Computed values

[r²SCAN] TaIr2Ge2 [Pnnm], (010) surface, ending in Ta over IrGe: workfunction = 3.88 eV
[r²SCAN] tetragonal ScCu2Si2(101) surface [I4/mmm], outermost layer a half-occupied layer of Sc, subsurface Cu: workfunction = 3.55 eV
[r²SCAN] monoclinic Hf2Cr2C3(100) surface [C2/m], outermost layer a half-occupied layer of C, subsurface Hf: workfunction = 4.59 eV
[r²SCAN] Sr3Al2Sn2 [Immm], (101) surface, ending in Al over Al: workfunction = 3.68 eV
[r²SCAN] trigonal AgTi3S6(10-10) surface [P-31c], outermost layer AgTi2S4, subsurface Ti2S4: workfunction = 5.28 eV
[r²SCAN] YNiGa2 [Cmcm], (001) surface, ending in Ga over YNi: workfunction = 4.24 eV
[r2SCAN+rVV10] cubic Ag3TiSe4(100) surface [P-43m], outermost layer a half-occupied layer of Ag, subsurface 2 Se: workfunction = 5.12 eV
[r2SCAN+rVV10] rocksalt LaBi(110) surface, outermost layer a half-occupied layer of LaBi, subsurface LaBi: workfunction = 3.75 eV